DFT results

| crystal | space group | functional | result |
|---|---|---|---|
| Ba-Mg-Au compound BaMg5Au2 | Immm | r2SCAN | closest Mg–Au contact distance 2.69 Å; closest Ba–Au contact distance 3.53 Å |
| Ti-Zn-In compound Ti6ZnIn3 | P21/m | r2SCAN | Ti–Ti nearest-neighbor distance 2.78 Å; closest Ti–Zn contact distance 2.83 Å; closest Ti–In contact distance 2.90 Å |